Y5ScP6 (C2/m, #12) was studied in DFT-r2SCAN, where its formation energy equals -1.82 eV/atom.